Calculated properties

hexagonal Ta2WN3 (P-62m), (10-10) surface plane, 8.9 Å thin film | GGA-PBEsol | surface energy: 2.77 J/m^2